Computed values

rutile CrO2(100), slab thickness = 6.6 Å
functional: DFT (LDA)
work function: 6.27 eV

TlVO3 [Pbcm], P substituting for O (site 3 of 3), 1 in 24
functional: DFT (LDA)
remark: doubtful: it includes the strain energy of another functional's geometry
substitution energy: 4.91 eV